[r2SCAN+rVV10] monoclinic Ag2La6ON [P21/c, No. 14]: volume = 25.6 Å³ per atom
[r²SCAN] orthorhombic Pt3Co2Cr [Cmmm, No. 65]: volume = 13.8 Å³ per atom
[r2SCAN+U+rVV10] Co3TeO8 [C2/c]: volume = 10.6 Å³ per atom
[r²SCAN] orthorhombic FeCr [Cmme, No. 67]: volume = 11.4 Å³ per atom